Fe5Ga2Si (space group C2/m); r2SCAN; shear modulus 47 GPa; Young's modulus 129 GPa